{"formula": "x = 1.75 composition of a-SiOₓ modeled by Si40O70", "case": "one H2O molecule", "xc": "r2SCAN+rVV10", "remark": "not checked against measurements; the glass is a bond-switching model", "overall permeation barrier along the optimal minimum-energy path (MEP) through the glass, referenced to the isolated gas species (5-cell median) [eV]": 0.27, "permeation activation energy EP including zero-point energy (highest point of the easiest path across the glass, gas-phase reference, 5-cell median) [eV]": 0.37, "median diffusion activation energy ED (5 cells, maximum along the most favourable pathway through the glass, measured from the most stable site) [eV]": 0.79, "E_diff incl. ZPE (top of easiest path through the glass vs. lowest site, median of 5 cells) [eV]": 0.81}
{"formula": "F-doped asymmetric (10 -6 -4 1)/(8 -6 -2 -9) grain boundary (70°) in hcp Ru", "case": "lowest-energy structure located, 1.99 solutes per nm²", "xc": "DFT-PBEsol", "remark": "not checked against measurements; the solute changed the boundary's structure", "segregation energy per solute, mean, from its most favourable site in bulk Ru (negative if bound) [eV]": -3.20}
{"formula": "PdAl", "sg": "P213, No. 198", "case": "randomly distributed Al vacancies, defect-to-lattice-site ratio 6.2:100, corresponding to 12% of the aluminum positions", "xc": "DFT-PBEsol", "density ρ [g/cc]": 7.78, "volume change relative to the perfect crystal with the same number of lattice sites (uncertainty at least 0.5 percentage points) [%]": -2.5}
{"formula": "Si(100)-(2×1), with one H on each dimer atom", "case": "etch step (*Si)2(*SiH)SiH + HF(g) → (*Si)2SiHF + *SiH2 (HF breaking the Si-Si dimer bond), 1.18 nm² cell", "xc": "transition-state theory on r2SCAN+rVV10", "remark": "this method missed its lab check on barriers", "lg(r/s⁻¹) per free surface site at 25 °C, starting from the gas at a pressure of 1 Torr": -18.4, "lg(r/s⁻¹) per free surface site at 250 °C, starting from the gas at a pressure of 1 Torr": -9.0, "lg(r/s⁻¹) per free surface site at 600 °C, starting from the gas at a pressure of 1 Torr": -3.9, "log10 of the surface reaction rate constant in s⁻¹ at 25 °C, from the adsorbed state": -12.7, "log10 of the surface reaction rate constant in s⁻¹ at 250 °C, from the adsorbed state": -2.0}
{"formula": "Li2PdH2", "sg": "I4/mmm, No. 139", "case": "r2SCAN-optimized geometry", "xc": "DFT (r2SCAN)", "vF (Fermi-surface average) [×10⁵ m/s]": 7.99}
{"formula": "gas-phase dissociative electron attachment e⁻ + FeCpCl → FeCp⁻ + Cl", "xc": "ωB97M-V//ωB97X-D3(BJ)", "remark": "not checked against measurements", "Eth (thermochemical, 0 K) [eV]": 4.04}
{"formula": "In2O3 in the amorphous phase", "case": "In atom (bonded to 6 O at 2.06 to 2.51 Å), quenched sample no. 3, free of defects", "xc": "r2SCAN with semicore states", "remark": "such values missed their lab check, which had only other elements; a learned potential made the glass", "¹¹⁵In quadrupole coupling C_Q (eQV_zz/h) [MHz]": 273}
{"formula": "the gas-phase reaction MoI3 + NH3 → MoI2(NH2) + HI", "xc": "PBE0-D3(BJ)", "remark": "not checked against measurements; the barrier from the reactants' complex may be much higher", "single-step enthalpy barrier at 298 K from separated reactants [kJ mol⁻¹]": 62.0, "Eyring activation entropy of one step at 298 K and 1 bar, with separated reactants as reference [J/(mol K)]": -131}
{"formula": "hexagonal gallium mononitride", "case": "hydrogen–beryllium complex (H_{i}–Be_{Ga}), charge 0, C3v symmetry, local vibrational mode: the highest of 5, mainly a stretch of N-H", "xc": "DFT (r2SCAN)", "H→D isotope shift of the defect's harmonic vibrational frequency [cm^-1]": -966.1, "ratio of harmonic wavenumbers before and after replacing the H atom in the defect with deuterium": 1.373, "harmonic wavenumber shift Δν for ¹⁵N-for-¹⁴N substitution at one nitrogen atom 1.01 Å from the defect's hydrogen [cm^-1]": -6.9}
{"formula": "hydrogenated silicon-rich silicon nitride (SRN, a-SiN:H, H atomic fraction 13%) represented by Si52N56H16", "case": "reaction Si-N + H2O → Si-OH + H-N of one molecule with one Si-N bond, at one 1.81 Å bond picked for a low product, with the attacked Si bonded to 1 H, 2 N and 1 Si, and the leaving N to 3 Si at angles of 107° and 133° to the bond", "xc": "transition-state theory on r2SCAN+rVV10", "remark": "not checked against measurements; the glass is a bond-switching model; includes a lasting rearrangement of the glass; no tunnelling or back reaction", "log10 of the rate in s⁻¹, normalized per bond, at the equilibrium gas loading for 1 bar and 400 °C": 0.7, "log10 of the rate in s⁻¹, normalized per bond, at the equilibrium gas loading for 1 bar and 900 °C": 2.7}
{"formula": "the gas-phase dissociative ionization e⁻ + MoO(acac)2 → Mo(acac)2⁺ + O + 2 e⁻", "case": "acac: acetylacetonato", "xc": "r2SCAN-D4//ωB97X-D3(BJ)", "remark": "not checked against measurements", "Eth (thermochemical, 0 K) [eV]": 11.71}
{"formula": "monoclinic hafnium dioxide", "case": "tantalum dopant on a hafnium site, net spin moment: 1 μB for charge 0, 2 μB for charge -1", "xc": "DFT (r2SCAN)", "generalised configuration coordinate offset ΔQ between the 0 and -1 charge states [amu^½ Å]": 1.44, "largest shift in atomic position between the relaxed 0 and -1 charge states [angstrom]": 0.10}
{"formula": "NH2/NH-terminated amorphous Si3N4 (4.3 NH2/nm², 4.3 NH/nm²)", "case": "MoCl5 adsorbed on a full inhibitor layer of acetic acid (bound by AcOH + NH2* → C2H3O2* + NH3; 4.3 per nm²), cell footprint 1.16 nm²", "xc": "rev-vdW-DF2//r2SCAN+rVV10", "remark": "not checked against measurements; one patch of a glass that a learned potential made; the slab has a lower form", "ΔE_ads for the molecularly adsorbed state (negative = stable) [eV]": -0.73}
{"formula": "elementary reaction SiH3Cl* → SiH2Cl* + H* on Si-terminated MoSi2(112) (tetragonal phase) at a preadsorbed Si coverage of 16.9 nm⁻²", "case": "1.24 nm² of surface per periodic cell", "xc": "harmonic transition-state theory on RPBE//rev-vdW-DF2", "remark": "the layer has a lower arrangement that the search missed; the surface itself rearranges; counts from the reactant's rearranged layer", "log10 of the reaction probability per incident gas molecule at 300 °C": -8.7}
{"formula": "copper", "sg": "Fm-3m, No. 225", "case": "brittle cleavage along a (111) sheet of Bi solutes occupying Cu lattice sites, Bi areal density 4.52 nm⁻², i.e. 1 per 4 in-plane primitive cells, uncharged cell, interlayer spacing 2.06 Å at the cut", "xc": "DFT (r2SCAN)", "remark": "the guests by themselves already part the crystal", "rigid decohesion energy at an opening of 2.2 Å [J/m^2]": 0.871, "rigid separation energy in the large-separation limit [J/m^2]": 0.986}
{"formula": "gas-phase dissociative ionization e⁻ + IrCp(N2) → Ir(N2)⁺ + Cp + 2 e⁻", "xc": "r2SCAN-D4//ωB97X-D3(BJ)", "remark": "not checked against measurements", "Eth (thermochemical, 0 K) [eV]": 12.11}